Computed values

Within GGA-PBEsol, Al2TaNbO8 (Cm) (-1.5% uniaxial strain along [010]) is found to have an energy relative to the unstrained cell of 2.593 meV/atom and a uniaxial stress, positive in tension of -4.404 GPa.

Within GFN1-xTB (tight binding), ordered Sn₀.₁₂₅Ge₀.₈₇₅ (Pmm2) (under biaxial strain of +1.6% in the (001) plane) is found to have an energy relative to the unstrained cell of 4.397 meV/atom and a mean in-plane stress, positive in tension of 1.778 GPa.